DFT (r2SCAN) gives Sn4Y3 [No. 63] a density of states at the Fermi level of 0.32 per eV per atom.
DFT (r2SCAN) predicts that HgTm [No. 221] has a density of states at the Fermi level of 0.57 per eV per atom.
DFT (r2SCAN) predicts that CuVTi2 [No. 123] has a density of states at the Fermi level of 0.75 per eV per atom.
DFT (r2SCAN) gives Mg4Ag15Sn [P4/mmm] a density of states at the Fermi level of 0.32 per eV per atom.
DFT (r2SCAN) predicts that Rh2LaSbP [No. 129] has a density of states at the Fermi level of 0.44 per eV per atom.
DFT (r2SCAN) gives Rh9LaSr2 [No. 166] a density of states at the Fermi level of 0.86 per eV per atom.
DFT (r2SCAN) predicts that Zr2MgSc [No. 99] has a density of states at the Fermi level of 1.11 per eV per atom.
DFT (r2SCAN) predicts that GaIr2Sc [No. 123] has a density of states at the Fermi level of 0.17 per eV per atom.
DFT (r2SCAN) predicts that Ag5PtPd2 [No. 71] has a density of states at the Fermi level of 0.36 per eV per atom.
DFT (r2SCAN) gives MgSr2 [No. 123] a density of states at the Fermi level of 1.00 per eV per atom.
r2SCAN+rVV10 predicts that Bi3IrBa [No. 31] has a density of states at the Fermi level of 0.58 per eV per atom.
DFT (r2SCAN) predicts that ScHf3Zn8 [P3m1] has a density of states at the Fermi level of 0.62 per eV per atom.